Simulation summary

When K2CaBr4 (100) in C2/m (thickness t = 18.3 Å) is calculated with PBEsol, the ionization potential is 5.9 eV.
When ordered AlAs0.4Sb0.6 in Cm is calculated with LDA, the calculated band gap is 1.0 eV.
We ran TM on a substitutional Sb impurity in rhombohedral bismuth in R-3m (1 in every 32 substituted) (remark: doubtful) and found that its density of states within about 0.4 eV of the Fermi level is 0.188 states/eV per atom.
When Ag2ZnF5 (010) in Cmcm (thickness t = 10.8 Å) is calculated with LDA, the calculated band gap is 0.0 eV.
We ran HSE06 on Ta4Mn (101) in I4/m (thickness t = 8.6 Å) and found that its density of states within about 0.2 eV of the Fermi level is 0.645 states/eV per atom.
We ran MACE-MPA-0 (machine-learned potential) on a neutral Ni-on-Pt antisite in PtNi3Al4 in I4/mmm (32-atom cell, from the pure elements) and found that its formation energy is 0.8 eV.
When neutral interstitial N in SrIr2Si2 in I4/mmm (25-atom supercell, referenced to the pure elements) is calculated with mBEEF (remark: doubtful: it includes the strain energy of another functional's geometry), the formation energy is -1.9 eV.
We ran TM on a neutral O vacancy (site 2 of 3) in AgGeAsO5 in C2/c (32-atom supercell, referenced to the pure elements) (remark: doubtful: it includes the strain energy of another functional's geometry) and found that its formation energy is 1.9 eV.